Calculations on tetragonal MoPd9Zn2 [P4/mmm] with r²SCAN yield an unsigned quadrupole coupling constant (QCC) of Zn of 0.931 MHz and a highest nuclear quadrupole resonance frequency of zinc of 0.279 MHz.
With r2SCAN+rVV10, we obtain for tetragonal Cs2NpSe2Br2 [I4/mmm] a splitting between the top valence band and the next same-spin band of 0.42 eV.
Calculations on Fe2Pt9Cu [P4/mmm] with r²SCAN yield an E_form of -0.25 eV per atom.
In experiments on Cs3Yb(SO4)3 (rhombohedral, R3c), the density is 4.05 g/cm³ (X-ray density). Calculations on monoclinic Cs3Yb(SO4)3 [Cc] with r²SCAN yield a D_calc of 3.97 g/cc.